compound & case & method & nuclear quadrupole coupling constant (NQCC) of gallium-69 [MHz] & asymmetry parameter η & net spin within the atom's Voronoi cell [electrons] & PAW-sphere s spin population of the atom [electrons] & p contribution to the site's PAW-sphere spin magnetisation [electrons] & d-projected spin magnetization within the atom's PAW sphere [electrons] \\
\hline
gallium mononitride & $\mathrm{Zn_{Ga}}$-$\mathrm{Al_{Ga}}$ associate, charge 0, spin 1/2, about C1 symmetry, nucleus: Ga with 4 N at 1.93 to 1.96 Å, 1.95 Å from the atom with the most spin, the 2nd highest in isotropic coupling's size of 3 such & HSE06 hybrid DFT & 13.1 & 0.42 & -0.006 & -0.005 & -0.008 & 0.008 \\